Computed values

| Formula | System | Method | Remark | Result |
|---|---|---|---|---|
| thermal ALD of Ru on Ru(10-15) from Ru(EtCp)(dmpd), then O3 | doses: 10 Pa for 2 s then 100 Pa for 10 s, with 5 s purges, dmpd: 2,4-dimethylpentadienyl | a mean-field microkinetic model on r²SCAN+rVV10//rev-vdW-DF2 (worse than guessing on published processes) | this model missed its lab check; every site acts as a step edge in the model; the precursor already loosens a ligand as it lands; the model has no sink for the precursor's carbon, so any that stays limits growth; saturation is unsure, as dense layers rebuild the surface | lower bound of the atomic layer deposition temperature window, scanned over 50–400 °C 200 °C |
| thermal MoO$_2$Cl$_2$/SiHCl$_3$/H$_2$ ALD of MoSi$_2$ on tetragonal MoSi$_2$(110) with Mo/Si termination | doses: 10 Pa for 2 s then 100 Pa for 10 s then 100 Pa for 10 s, with 5 s purges | a mean-field microkinetic model on RPBE//rev-vdW-DF2 (worse than guessing on published processes) | this model missed its lab check; some by-products' volatility is assumed | lower bound of the atomic layer deposition temperature window, scanned over 50–400 °C 350 °C; upper edge of the ALD window within the scanned range of 50 to 400 °C 400 °C |
| [Cu(Me-amd)]2/B$_2$H$_6$ thermal ALD of Cu on Cu(111) | doses: 10 Pa for 2 s then 100 Pa for 10 s, with 5 s purges, Me-amd: N,N'-dimethylacetamidinate | a mean-field microkinetic model on optB88-vdW//rev-vdW-DF2 (worse than guessing on published processes) | this model missed its lab check; the precursor already loosens a ligand as it lands; the model has no sink for the precursor's carbon, so any that stays limits growth | lower bound of the atomic layer deposition temperature window, scanned over 50–400 °C 50 °C |
| thermal ALD of Rh on Rh(111) from Rh(CH2CHCHCH2)Cp, then chd | doses: 10 Pa for 2 s then 100 Pa for 10 s, with 5 s purges, chd: 1,3-cyclohexadiene | a mean-field microkinetic model on optB88-vdW//rev-vdW-DF2 (worse than guessing on published processes) | this model missed its lab check; the precursor already loosens a ligand as it lands; the model has no sink for the precursor's carbon, so any that stays limits growth | lower bound of the atomic layer deposition temperature window, scanned over 50–400 °C 50 °C |
| iridium thermal ALD on the Ir(211) surface by alternating Ir(CH$_2$CHCH$_2$)(CO)$_3$ and O$_3$ pulses | doses: 10 Pa for 2 s then 100 Pa for 10 s, with 5 s purges | a mean-field microkinetic model on r²SCAN+rVV10//rev-vdW-DF2 (worse than guessing on published processes) | this model missed its lab check; every site acts as a step edge in the model; the precursor already loosens a ligand as it lands; the model has no sink for the precursor's carbon, so any that stays limits growth; crowding rests on a rough rule; saturation is unsure, as dense layers rebuild the surface; the window has gaps | lower bound of the atomic layer deposition temperature window, scanned over 50–400 °C 50 °C |
| thermal TiI4–SiH2Cl2 ALD cycle for TiSi2 on the Si/Ti-terminated (131) face of C54-TiSi2 (a < b < c) | doses: 10 Pa for 2 s then 100 Pa for 10 s, with 5 s purges | a mean-field microkinetic model on r²SCAN+rVV10//rev-vdW-DF2 (worse than guessing on published processes) | this model missed its lab check; some by-products' volatility is assumed; saturation is unsure, as dense layers rebuild the surface | lower bound of the atomic layer deposition temperature window, scanned over 50–400 °C 350 °C; upper edge of the ALD window within the scanned range of 50 to 400 °C 400 °C |